PdNiIn4 (space group Fmmm), lead-for-indium substitution, 1 in every 16 substituted by GGA-PBEsol -> substitution energy E_sub 0.44 eV
Bi2Sb2Se3Te3, As substituting for Se (3-fold site) in a sheet, 1 in 6 by HSE (remark: doubtful: it includes the strain energy of another functional's geometry) -> substitution energy E_sub 1.28 eV
CaV2O6 (space group C2/m), germanium-for-oxygen substitution (site 3 of 3), 1 in every 18 substituted by r²SCAN -> substitution energy E_sub 4.75 eV
Cd2Hg2SeTe3 (space group Pm), Mn substituting for Cd (next to 1 Se and 3 Te), 1 in 8 by PET-OMat-S (machine-learned potential) -> substitution energy E_sub 0.57 eV
Au2Pd3Sn2 (space group C2/m), cadmium-for-gold substitution, 1 in every 8 substituted by HSE -> substitution energy E_sub -0.25 eV
scrutinyite (PbO2), zinc-for-lead substitution, 1 in every 8 substituted by GGA-PBEsol -> substitution energy E_sub 2.57 eV
HfTiNiSi2 (space group I-4m2), scandium-for-hafnium substitution, 1 in every 5 substituted by GGA-PBEsol -> substitution energy E_sub -0.46 eV
RbGaPH (space group P3m1), barium-for-rubidium substitution, 1 in every 9 substituted by AM05 (remark: doubtful: it includes the strain energy of another functional's geometry) -> substitution energy E_sub 0.04 eV